Simulation summary

DFT (PBEsol) predicts that Cu₄CaSrO₆ (No. 25) has an average distance between Ca and its 8 nearest neighbours of 2.574 Å. DFT (PBEsol) gives Bi₂EuCa₃Sb₄ (No. 8) an average distance between Ca and its 8 nearest neighbours of 3.319 Å and an average distance between Eu and its 8 nearest neighbours of 3.323 Å. HSE06 hybrid DFT predicts that Mg₄CaSrAs₂P₂ (No. 65) has an average distance between Ca and its 8 nearest neighbours of 3.413 Å. r2SCAN meta-GGA gives Pt₄La₂Mg₃Ca (No. 21) an average distance between Ca and its 8 nearest neighbours of 2.896 Å.